Simulation summary

α-quartz SiO2 (P3221), P on Si's site next to a vacancy of O, net spin 0 μB at charge +3 and 1 μB at charge +2, in a metastable form at charge +2 by HISS (remark: it has rearranged away from the named sites; the pair isn't bound at some charges; an unsure charge correction; such values missed their lab check) → emission FWHM at 0 K for hole capture in charge state +2 0.74 eV
a-In–Ga–Zn–O with cation ratio In:Ga:Zn = 2:1:2, O atom (bonded to 2 In and 2 Zn at 1.94 to 2.20 Å), quenched structure 3, no defects by LAK on r2SCAN geometries (remark: such values missed their lab check; a learned potential made the glass) → ¹⁷O QCC (C_Q) -0.76 MHz
Al$_3$Ti (I4/mmm), randomly distributed Ti vacancies, 12.0 point defects per 100 sites of the D0₂₂ lattice, corresponding to 48% of the titanium sites, atomic motion neglected, mean over crystal directions by PBEsol + Kubo-Greenwood (remark: not checked against measurements; many defects may have changed form on relaxing; a cell changed shape, which a film might not allow) → residual (zero-temperature) resistivity 120 uOhm cm, specific residual resistivity of the defects ρ$_0$/c 10 μΩ cm per % of sites
BuSH adsorbed on fluorinated monoclinic HfO2(-111), with 18.3 F per nm², undissociated, 0.76 molecules/nm² by RPBE-D3//r2SCAN+rVV10 (remark: not checked against measurements; the surface is metastable, as it has a lower form; a bond of the surface opens) → adsorption energy (negative if bound) -0.72 eV
F loss from SiFI⁺ to give SiI⁺ in the gas phase by ωB97M-V//ωB97X-D3(BJ) (remark: not checked against measurements) → ΔE$_{diss}$(0 K) 3.83 eV
HfSiO$_4$ (I4$_1$/amd), V$_\text{Si}$ defect, charge 0, spin 1, about C1 symmetry, nucleus: O with 1 Si at 1.64 Å and 2 Hf at 2.14 to 2.24 Å, 2.67 Å from the atom with the most spin by r2SCAN on HSE06 geometries (remark: a lower, rearranged state exists; the state is in doubt; in a test radical the isotropic part was over 25% off the all-electron value) → isotropic hyperfine parameter a for ¹⁷O -3.22 MHz, oxygen-17 anisotropic hyperfine constant b, defined by A∥ = a + 2b -2.12 MHz
clean TiN(100), reaction [C6H6N]* + MoOCl4 → Cl* + [C6H6N]MoOCl3 at a full inhibitor layer of aniline (bound by aniline → C6H6N* + ½ H2; 4.5 per nm²), surface cell area 1.78 nm², p = 10 Pa by transition-state theory on optB88-vdW//r2SCAN+rVV10 (remark: not checked against measurements; other bonds change too; with estimated vibrations) → Arrhenius activation energy for desorption of the gaseous product at 400 °C 0.99 eV, log10 k$_{des}$ (k$_{des}$ in s⁻¹) for the gaseous product at 400 °C 12.6
amorphous HfAl$_2$O$_5$ network, reaction Hf-O + HF → Hf-F + H-O of one molecule with one Hf-O bond, at one 2.07 Å bond picked for a low product, with the attacked Hf bonded to 7 O, and the leaving O to 2 Al and 1 Hf at angles of 103° and 104° to the bond by PBE0-D3(BJ) on r2SCAN+rVV10 geometries (remark: a learned potential made the glass) → theoretical Γ-point band gap of the cell before the molecule is introduced 6.57 eV